{"compound": "the gas-phase reaction Co(guan)2 → Co(guan) + guan", "system": "guan: N,N'-diisopropyl-2-dimethylamidoguanidinato", "method": "a collision-limit estimate on r2SCAN-D4//PBE0-D3(BJ)", "remark": "not checked against measurements; a ground state's spin is unsure", "log10 of an upper bound on the high-pressure rate constant in s⁻¹ (200 °C)": -22.1, "log10 of an upper bound on the high-pressure rate constant in s⁻¹ (300 °C)": -14.5, "log10 of an upper bound on the high-pressure rate constant in s⁻¹ (400 °C)": -9.1}
{"compound": "amorphous InGaZnO4 (a-InGaZnO4)", "system": "Ga atom (bonded to 4 O; 3.90 Å from the defect) at interstitial H (charge -1; as H on metal; nearest metals Ga at 1.6 Å, Zn at 2.0 Å, Ga at 2.8 Å, In at 3.0 Å and Ga at 3.3 Å)", "method": "LAK on r2SCAN geometries", "remark": "such values missed their lab check; a learned potential made the glass; usually not the lowest form at this charge; includes a lasting rearrangement of the glass", "quadrupole coupling C_Q of ⁷¹Ga [MHz]": -11.0}
{"compound": "ZrCl4 adsorbed on monolayer MoS2 (freestanding)", "system": "coverage 0.72 per nm², intact", "method": "HSE06-D3//r2SCAN+rVV10", "remark": "not checked against measurements", "adsorption energy (negative if bound) [eV]": -0.77}
{"compound": "m-HfO2", "system": "B_{Hf}, charge -1, atom: O with 1 B at 1.36 Å and 2 Hf at 2.15 to 2.23 Å, 1.4 Å from the defect", "method": "r2SCAN ΔSCF", "remark": "such values missed their lab check", "core-level O 1s binding-energy shift (relative to the same site in the perfect crystal) [eV]": 1.15, "core-level O 1s binding-energy shift (relative to the mean over O's sites in the perfect crystal) [eV]": 0.91, "initial-state part of the O 1s shift (relative to the same site in the perfect crystal) [eV]": 0.53, "final-state (screening) part of the O 1s shift (relative to the same site in the perfect crystal) [eV]": 0.62}
{"compound": "reaction cyclo[C(CF3)CHC(CF3)OSiHO]* → SiHOC(CF3)(CHC(CF3)(O))* on Ir(211)", "method": "harmonic transition-state theory on optB88-vdW//rev-vdW-DF2", "remark": "the same calculation in rev-vdW-DF2 missed its lab check on barriers", "log10 of the forward rate constant in s⁻¹ (200 °C)": 5.3, "log10 of the forward rate constant in s⁻¹ (300 °C)": 6.6, "log10 of the forward rate constant in s⁻¹ (400 °C)": 7.6, "log10 of the backward rate constant in s⁻¹ (300 °C)": 10.9}
{"compound": "gaseous CHFCl2", "system": "name: dichlorofluoromethane", "method": "binary-encounter-Bethe (BEB) theory on Hartree-Fock orbitals with an ωB97M-V threshold", "remark": "not checked against measurements", "electron energy at the peak of the ionization cross section [eV]": 82}
{"compound": "the reaction SiBr2(CH3)2* → SiBr2CH3* + CH3* on Mo(110)", "method": "RPBE//rev-vdW-DF2", "remark": "the path may rise further; only an estimate, as no saddle converged; further bonds break past the saddle; the top lies below the separated reactants or products", "energy of the transition state relative to the gas-phase reactant [eV]": 0.42}
{"compound": "the gas-phase reaction SiH2(py) → SiH2 + pyridine", "system": "py: pyridine", "method": "CCSD(T)//PBE0-D3(BJ)", "remark": "not checked against measurements", "bond dissociation enthalpy at 298 K [kJ/mol]": 125.3}
{"compound": "reaction Ru(acac)3(g) + SiH3CH3(g) → RuSi(s) + 2 CH2CCCCH2(g) + 6 CO(g) + 19/2 H2(g)", "system": "acac: acetylacetonate", "method": "ωB97M(2) with measured sublimation enthalpies and rev-vdW-DF2's formation energy of the solid", "remark": "the same calculation in ωB97M-V missed its lab check", "reaction enthalpy at 298 K [eV]": 13.35}
{"compound": "Si(001)-2×1 with all other surface sites capped by H", "system": "band of the Si-Cl stretch of Cl bonded to Si (one mode per cell) at the reacting site after the step SiH2Cl2(g) → SiH2Cl* + Cl* (at neighbouring atoms of two dimers in one row (bare Ge and bare Ge)), 2.4 nm² cell", "method": "r2SCAN+rVV10", "remark": "not checked against measurements; this method's intensities are noisy on Si and Ge, and weak ones by twofold or more; the product may have lower forms", "infrared intensity (per cell, field normal to the surface) [km/mol]": 19}
{"compound": "amorphous phase of In-Ga-Zn-O with 2:2:1 cation stoichiometry", "system": "O atom (bonded to 3 In and 1 Zn; 3.17 Å from the defect) at interstitial H (charge -1; as a hydroxyl; nearest metals Zn at 2.5 Å, In at 2.7 Å, In at 2.8 Å, Ga at 2.9 Å and Zn at 2.9 Å)", "method": "LAK on r2SCAN geometries", "remark": "such values missed their lab check; a learned potential made the glass; it may ionize in a larger cell; metals trap two of the electrons, and in HSE06 such forms are almost never as stable as charge +1; includes a lasting rearrangement of the glass", "quadrupole coupling C_Q of ¹⁷O [MHz]": 2.44}
{"compound": "isolated system of one neutral oxygen atom and one neutral yttrium atom", "system": "lowest electronic state found, relative to the separate atoms", "method": "scalar-relativistic r2SCAN", "remark": "not checked against measurements", "interaction energy (0.15 Å apart) [eV]": 10305.3, "interaction energy (0.2 Å apart) [eV]": 6037.4, "interaction energy (0.25 Å apart) [eV]": 3855.7, "interaction energy (0.3 Å apart) [eV]": 2539.9, "interaction energy (0.35 Å apart) [eV]": 1729.6, "interaction energy (0.4 Å apart) [eV]": 1217.0}
{"compound": "gaseous TaBr⁻", "system": "anion of: tantalum monobromide", "method": "ωB97M-V//ωB97X-D3(BJ)", "ground-state spin multiplicity": 4}
{"compound": "the aqueous equilibrium [Ni(H2O)6]²⁺ + C6H5O7³⁻ ⇌ [Ni(C6H5O7)(H2O)3]⁻ + 3 H2O", "system": "ligand, in any protonation state: citrate", "method": "ωB97M-V/SMD//B3LYP-D4 with no outer waters", "remark": "this method missed its lab check; the method's mean absolute error on like measurements is 8.1 log units", "log10 of the binding constant at 25 °C": 22.2, "standard Gibbs energy of reaction at 25 °C [kJ/mol]": -126.5}
{"compound": "H_i in a-In-Ga-Zn-O (In:Ga:Zn = 4:1:1)", "system": "174-atom sample no. 5", "method": "DD-PBE0", "remark": "a learned potential made the glass; the activation energy is too high, to judge by measurements", "long-range migration barrier from the deepest site (charge +1) [eV]": 1.25}
{"compound": "zinc-blende SiGe", "space_group": "F-43m", "system": "Y on Si's site, an ordered alloy, in its lowest form at each charge", "method": "DFT-r2SCAN", "remark": "not checked against measurements", "lowest principal value of the elastic dipole (positive if it expands the crystal) (charge +1, Fermi level at the valence band top) [eV]": 3.6, "middle principal value of the elastic dipole (positive if it expands the crystal) (charge +1, Fermi level at the valence band top) [eV]": 6.8, "highest principal value of the elastic dipole (positive if it expands the crystal) (charge +1, Fermi level at the valence band top) [eV]": 12.2}
{"compound": "otherwise H-terminated 4H-SiC(11-20)", "system": "reaction BH2* → BH* + H* (decomposition of an adsorbed fragment; the group's H moves to a surface C atom that is bonded to its site) at two bonded surface atoms (Si-BH2 and bare C), 1.07 nm² cell", "method": "RPBE//r2SCAN+rVV10", "remark": "not checked against measurements; other bonds change too; the initial surface has a lower form; the surface rearranged as it relaxed", "reaction energy [eV]": 0.05}
{"compound": "Al(CH3O) adsorbed on Al-terminated Al3Ta(110)", "method": "optB88-vdW//rev-vdW-DF2", "remark": "the same calculation in rev-vdW-DF2 missed its lab check", "formation energy (against Al(s), CH4(g), H2O(g) and H2(g)) [eV]": -0.04}
{"compound": "β-Si3N4", "system": "P_{Si}–O_{i} complex, in its lowest form at each charge", "method": "DD-r2SCAN", "remark": "not checked against measurements", "lowest principal value of the elastic dipole (positive if it expands the crystal) (charge -1, Fermi level at the valence band top) [eV]": -6.1, "middle principal value of the elastic dipole (positive if it expands the crystal) (charge -1, Fermi level at the valence band top) [eV]": 5.9, "highest principal value of the elastic dipole (positive if it expands the crystal) (charge -1, Fermi level at the valence band top) [eV]": 9.5}
{"compound": "HfBr4 adsorbed on bare TiN(100)", "system": "coverage 0.86 per nm², intact", "method": "r2SCAN+rVV10", "shortest bond from adsorbate Br to surface Ti [Å]": 2.76, "shortest bond from adsorbate Hf to surface N [Å]": 2.03, "largest change in Br-Hf bond length on adsorption [Å]": 0.156}
{"compound": "amorphous SiO2 with a surface OH density of 4.1 nm⁻²", "system": "Si atom (in C5H13O2Si; bonded to 2 O and C, and to O of the surface) of the adsorbed product of the step O-H* + Si(nPr)(OMe)3 → O-Si(nPr)(OMe)2* + MeOH, coverage 0.69 per nm²", "method": "r2SCAN ΔSCF on r2SCAN+rVV10 geometries", "remark": "not checked against measurements; one small patch, and a learned potential made the glass; the surface is metastable, as it has a lower form; the product may have lower forms", "core-level Si 2p3/2 binding-energy shift (relative to Si bonded to 3 O and C in gaseous Si(nPr)(OMe)3) [eV]": 0.97, "initial-state part of the Si 2p3/2 shift (relative to Si bonded to 3 O and C in gaseous Si(nPr)(OMe)3) [eV]": 1.56, "final-state (screening) part of the Si 2p3/2 shift (relative to Si bonded to 3 O and C in gaseous Si(nPr)(OMe)3) [eV]": -0.59}
{"compound": "Mo adatom on Si-terminated tetragonal MoSi2(112) at an initial F coverage of 12.1 nm⁻²", "system": "1.24 nm² cell", "method": "r2SCAN+rVV10//rev-vdW-DF2", "remark": "the same calculation in rev-vdW-DF2 missed its lab check on clean surfaces; the surface itself rearranges; an adsorbed atom has sunk below the surface; may include a further rebuilding of the surface", "formation energy (against Mo(s)) [eV]": 0.80, "change in adsorption energy from the clean surface (positive if weaker) [eV]": 0.16}
{"compound": "gas-phase dissociation AcOMe⁺ → CH3OCO⁺ + CH3", "system": "parent molecule: methyl acetate", "method": "ωB97M-V//ωB97X-D3(BJ)", "remark": "not checked against measurements", "dissociation energy at 0 K [eV]": 1.32}
{"compound": "slab model of the orthorhombic Pca21 ZrO2 (111) surface (free-standing, 5 cation layers)", "system": "polar axis c, with 3 H2O taken up on each face per 46 Å² cell", "method": "r2SCAN+rVV10", "remark": "not checked against measurements; sensitive to the arrangement of H; the k-mesh can miss a band edge", "electron affinity (from the bulk band edge, polarization's positive face) [eV]": 1.35, "electron affinity (from the bulk band edge, polarization's negative face) [eV]": 3.08}